AgIrBr2F4 [P-1] was studied in r2SCAN, where its atomic volume equals 18 Å³ per atom.
BaSr2GaO [P4/mmm] was studied in r2SCAN+rVV10, where its atomic volume equals 28 Å³ per atom.
Cs2LiCdF6 [Fm-3m] was studied in r2SCAN, where its atomic volume equals 16 Å³ per atom.
Within r2SCAN+rVV10, C13H15N3O8 [P-1] is found to have an atomic volume of 9 Å³ per atom.
ZrWAl6 [P4/mmm] was studied in r2SCAN, where its atomic volume equals 16 Å³ per atom.
Na5PuS5 [C2/m] was studied in r2SCAN, where its atomic volume equals 24 Å³ per atom.
CrPd6Au3 [P21/m] was studied in r2SCAN, where its atomic volume equals 16 Å³ per atom.
Within r2SCAN+rVV10, K2BeSe2 [Ibam] is found to have an atomic volume of 26 Å³ per atom.
Within r2SCAN+rVV10, PtInF6 [C2/m] is found to have an atomic volume of 14 Å³ per atom.
Within r2SCAN+U+rVV10, K2VBr5 [C2] is found to have an atomic volume of 36 Å³ per atom.
Pd5AuIn3 [P63/mcm] was studied in r2SCAN, where its atomic volume equals 17 Å³ per atom.
TlPa2S5 [I4/mcm] was studied in r2SCAN+rVV10, where its atomic volume equals 24 Å³ per atom.
C6H18Cl2CoN18O4 [P1] was studied in r2SCAN+rVV10, where its atomic volume equals 9 Å³ per atom.
Within r2SCAN, Y4O4S3 [Amm2] is found to have an atomic volume of 17 Å³ per atom.
Within r2SCAN+rVV10, Rb2UAs2Se6 [C2/m] is found to have an atomic volume of 33 Å³ per atom.
Hg3UTe2Br6 [C2/m] was studied in r2SCAN+U, where its atomic volume equals 36 Å³ per atom.